DFT results

Hg₂SeTe (space group R3m, rhombohedral), (11-20) plane strained biaxially by +1.5%; Stillinger-Weber (force field); volume 31.3 Å³ per atom